Crystal & Symmetry & System & Method & Remark & Result \\
\hline
intermetallic Ba$_2$SrZn & No. 123 & - & DFT-HSE06 & - & computed band gap 0.0 eV \\
WMo3S6Te2 & P3m1 & +2.4% biaxial strain in the (0001) plane & r2SCAN+rVV10 & without LO-TO splitting & highest-frequency Γ mode without LO–TO splitting 444 1/cm \\
intermetallic AgCu & No. 221 & - & DFT-HSE06 & - & computed band gap 0.0 eV \\
intermetallic TaW$_3$Nb$_2$ & No. 35 & - & DFT-HSE06 & - & density of states N(E) averaged over approximately E$_F$ ± 0.2 eV 0.640 states/eV per atom \\
Al6NP4As & P3m1 & - & DFT-PBEsol & - & ΔE$_f$ -0.5 eV atom⁻¹ \\
Li$_2$Ni$_3$Si (lithium nickel silicide) & No. 166 & - & DFT-HSE06 & - & average volume per atom 12 Å3/atom \\
InAl$_2$P$_2$As & No. 44 & - & PBEsol+D3(BJ) & - & average electron effective mass 0.32 m0 \\
CaGa3Al & I4mm & - & DFT-r2SCAN & - & density 4.545 g cm⁻³; average nearest-neighbor distance 2.686 Å; cell parameter a 4.342 Å; lattice parameter c 10.71 Å; average distance from the Ca site to its 16 nearest neighbors 3.380 Å \\
Ga$_4$Sb$_3$P & No. 215 & - & DFT-PBEsol & - & minimum optical phonon frequency ω$_{min}$ at the Γ point (imaginary modes negative) 56.22 1/cm \\
Al$_4$AsSb$_3$ & No. 121 & - & DFT-HSE06 & - & computed band gap 1.7 eV \\
In$_2$GaAsBi$_2$ & No. 119 & - & DFT-r2SCAN & - & average volume per atom 33 Å3/atom \\
intermetallic PdCuNiSn$_2$ & No. 156 & - & DFT-r2SCAN & - & average volume per atom 17 Å3/atom \\
intermetallic CaPbScIn & No. 216 & - & MS2 & - & ΔE$_f$ -0.4 eV atom⁻¹ \\
MgBeZn$_2$Te$_4$ (magnesium beryllium zinc telluride) & No. 160 & - & DFT-HSE06 & - & computed band gap 2.6 eV \\
Ca$_2$AuO$_2$Br & No. 166 & - & BLYP & - & ΔE$_f$ -2.4 eV atom⁻¹ \\
InAlAsBi & No. 17 & - & DFT-PBEsol & - & bulk modulus B$_0$ 49 GPa \\
In4GaAsSb4 & Imm2 & -1.2% biaxial strain in the (001) plane & DFT (LDA) & - & E$_{strained}$ − E$_{unstrained}$ 2.039 meV per atom; mean in-plane stress σ$_∥$ (positive = tensile) -0.883 GPa \\
Sr$_4$Sb$_2$O & No. 107 & - & SevenNet-0+D3(BJ) (machine-learned potential) & doubtful & bulk modulus B$_0$ 45 GPa \\
Cu2Al2SeSTe2 & C2 & - & DFT-HSE06 & - & computed band gap 1.9 eV \\
VSe2 & P63mc & - & r2SCAN+D3(BJ) & - & computed band gap 0.0 eV \\
SrCuSeF & No. 129 & - & DFT-PBEsol & without LO-TO splitting & highest-frequency Γ mode without LO–TO splitting 302 1/cm \\
MgCdS$_2$ (magnesium cadmium sulfide) & No. 115 & - & DFT-HSE06 & - & computed band gap 3.0 eV \\
Ba$_2$CN$_2$Br$_2$ & No. 12 & biaxially strained by -1% in the (001) plane & PET-MAD-S 1.6+D3(BJ) (machine-learned potential) & - & average volume per atom 26 Å3/atom \\
Al3Co2 & P-3m1 & - & DFT-PBEsol & - & density of states N(E) averaged over approximately E$_F$ ± 0.2 eV 0.784 states/eV per atom; G$_{VRH}$ 84.94 GPa; Young's modulus E in the Hill approximation 214.3 GPa; elastic constant C$_{11}$ 259.9 GPa; elastic constant C$_{12}$ 106.5 GPa; elastic constant C$_{13}$ 76.42 GPa \\
Rb$_5$NaC$_2$O$_6$F$_2$ & No. 6 & - & DFT-HSE06 & - & ΔE$_f$ -2.0 eV atom⁻¹ \\
CsRbIBr & No. 44 & - & DFT-PBEsol & - & static dielectric constant ε$_0$ 6 \\
intermetallic Hf$_2$W & No. 139 & - & DFT-HSE06 & without LO-TO splitting & highest-frequency Γ mode without LO–TO splitting 150 1/cm \\
D022 MoNi$_3$ & - & - & EAM (force field) & - & minimum optical phonon frequency ω$_{min}$ at the Γ point (imaginary modes negative) 139.5 1/cm \\
intermetallic CaSc$_2$Cu$_3$ & No. 123 & - & PET-OMat-S (machine-learned potential) & - & average volume per atom 19 Å3/atom \\
intermetallic ZrMoAl$_6$ & No. 123 & - & PBEsol+SOC & - & density of states N(E) averaged over approximately E$_F$ ± 0.2 eV 0.430 states/eV per atom \\
BaHfV$_2$O$_8$ (barium hafnium vanadium oxide) & No. 164 & biaxially strained by +1% in the (10-10) plane & DFT-PBEsol & - & average volume per atom 17 Å3/atom \\
Mg$_2$ZnN$_2$ (magnesium zinc nitride) & No. 12 & - & DD-r2SCANH & - & computed min. direct gap 2.219 eV \\